DFT results

Within hybrid DFT (HSE06), Sc on Hf's site next to Sn on Hf's site in monoclinic HfO2 (P21/c) is found to have an association energy (Sc_Hf^× + Sn_Hf^× -> (Sc_Hf-Sn_Hf)^×, positive = bound) of 0.02 eV, an association energy (Sc_Hf′ + Sn_Hf^× -> (Sc_Hf-Sn_Hf)′, positive = bound) of 0.03 eV and an association energy (Sc_Hf′ + Sn_Hf′′ -> (Sc_Hf-Sn_Hf)′′′, positive = bound) of -0.26 eV.
Within PBE0, a complex of an O self-interstitial and S incorporated on the O sublattice in monoclinic gallium sesquioxide (remark: S_O–O_i(+2) has rearranged away from the named sites) is found to have an association energy (S_O^•• + O_i^× -> (S_O-O_i)^••, positive = bound) of 2.78 eV.